Simulation summary

Crystal & Case & Functional & Remark & Aluminum 2p core-level binding-energy shift (initial state) from the average over the amorphous Al$_2$O$_3$ interior [eV] \\
\hline
Al2O3/SiO2 on Si(001) & model's only Al atom bonded to six O in the amorphous Al2O3 in a stack & PBEsol on HSE06 geometries & atoms' shifts narrowly missed their lab check; one small model of the interface; the frozen core made Al's shifts 12% off in test molecules & 0.30 \\
a-Al$_2$O$_3$/a-Si$_3$N$_4$ stack & model's only Al atom bonded to three N and two O in the amorphous Al2O3 in a stack & PBEsol on HSE06 geometries & atoms' shifts narrowly missed their lab check; one small model of the interface; the frozen core made Al's shifts 12% off in test molecules & -0.25 \\